Computed values

HfNiGe (Pnma, #62) | r2SCAN+rVV10 | magnetization M 0.00 μ_B/atom
skutterudite Sn3Ir2Se3 (R-3), (31-42) surface | r2SCAN+rVV10 | specific surface energy 1.27 J m⁻²
Zr5Sn3O (P63/mcm), (11-22) surface | r2SCAN meta-GGA | specific surface energy 1.39 J m⁻²
V6TcRh (I4/mmm), (100) surface | r2SCAN meta-GGA | specific surface energy 3.05 J m⁻²
CuMg2ScSe4 (Cm, #8) | r2SCAN meta-GGA | magnetization M 0.00 μ_B/atom
Ir2Si(111) slab (P4/nmm, #129) | r2SCAN meta-GGA | specific surface energy 1.57 J m⁻²
In2Ge2S5 (P-3m1, #164) | r2SCAN+rVV10 | volume per atom 21.2 Å3/atom
ordered LiIn0.5Al0.5Te0.5Se1.5 (Pc, #7) | HSE06 hybrid DFT | calculated E_g 2.87 eV
Pb8Zr7TcO24 (R3, #146) | HSE06 hybrid DFT | calculated E_g 3.24 eV
AlVO3 (R3c) | HSE06 hybrid DFT | calculated E_g 2.94 eV
silicon carbide (Pbam, #55), against: water | G0W0@r2SCAN | calculated G0W0 band gap 3.59 eV [measured: SiC (6H, P63mc): band gap 3.05 eV (approximate)]
UPt6Sn (P4/mmm, #123) | r2SCAN meta-GGA | enthalpy of formation -0.59 eV per atom
Ti3CN (P3m1) | r2SCAN meta-GGA (remark: the magnetic order is undecided) | magnetization M 0.00 μ_B/atom
KScTe2(10-14) slab (R-3m, #166) | r2SCAN+rVV10 | specific surface energy 0.37 J m⁻²
CaMg30CrO32 (P4/mmm) | r2SCAN+U | enthalpy of formation -2.99 eV per atom
TiVCo2SnBi (P-4m2, #115) | HSE06 hybrid DFT | calculated E_g 1.14 eV